{"formula": "rock-salt MgO", "case": "phosphorus substitutional on oxygen (PO), charge 0, spin 1/2, about D3d symmetry, nucleus: Mg with 6 O at 2.09 to 2.12 Å, 3.61 Å from the atom with the most spin, mean of 2 alike", "xc": "DD-PBE0 on HSE06 geometries", "remark": "the isotropic part lacks core polarization", "isotropic ²⁵Mg hyperfine coupling a [MHz]": 0.48, "axial ²⁵Mg hyperfine coupling b (A∥ = a + 2b) [MHz]": -0.09}